First-principles data

Calculations on interstitial Tc in c-silicon (charge -1, spin 1, about Td symmetry, nucleus: Si with 4 Si at 2.31 to 2.36 Å, 4.77 Å from the atom with the most spin, mean of 4 alike) with HSE06 (remark: sensitive to the k-mesh; the isotropic part lacks core polarization) yield a ²⁹Si A-tensor principal component of least magnitude of 6.59 MHz, an intermediate-magnitude principal value of the ²⁹Si hyperfine tensor of 6.59 MHz and a ²⁹Si HF tensor principal value Aii (largest in magnitude) of 7.12 MHz.